orthorhombic NiSi [Pnma], substitutional calcium on the nickel site by PBEsol on r²SCAN geometries (remark: not checked against measurements) -> defect formation energy of dissolved Ca, chemical potentials fixed by bulk Ca and bulk Ni 4.37 eV
amorphous gallium zinc oxide (2:1 Ga:Zn) with one O replaced by F, at the oxygen site bound to gallium at 1.85 and 2.03 Å and to zinc at 2.12 and 2.15 Å prior to defect formation by HSE06 (relaxed in HSE06) (remark: a learned potential made the glass; not checked against measurements; one site in one model) -> Fermi level, counted upwards from the conduction band minimum, at which the ion takes two electrons and parts into a neutral O vacancy and a distant ion (charge +1) 0.34 eV
CO2* on O-precovered Ir(211), 5.5 O nm⁻², surface cell area 1.09 nm² by rev-vdW-DF2 (remark: this method missed its lab check on clean surfaces; it binds differently on the clean surface) -> adsorption energy relative to that on the clean surface (positive = destabilized) 0.37 eV
α-cristobalite SiO2(101) with 2.4 –O–Si(CH₃)₃ and 2.4 OH per nm², one impact of a neutral 50 eV Ar atom, incident along the normal, on a line that passes 1.79 Å from H 0.4 Å above the top and 1.19 Å from H 0.1 Å below the top, slab at 0 K, depths below the host's highest atom, negative above it by r²SCAN molecular dynamics (remark: the slab is thin for this impact; one trajectory, not a mean) -> depth of the incident particle at 0.8 fs -3.04 Å, depth of the incident particle at 5 fs -2.39 Å, depth of the incident particle at 9.2 fs -1.74 Å, depth of the incident particle at 13.4 fs -1.10 Å, depth of the incident particle at 17.7 fs -0.46 Å, depth of the incident particle at 22 fs 0.18 Å